Computed values

compound  symmetry  system  theory  remark  bond length H-O (the shortest at the defect) [Å]  bond length H-O (the 2nd shortest at the defect) [Å]  net spin moment [μB]
alpha-SnO  P4/nmm  interstitial H next to interstitial H, charge +2, C1 symmetry  r2SCAN  the structure may be metastable in r2SCAN  0.982  0.988  0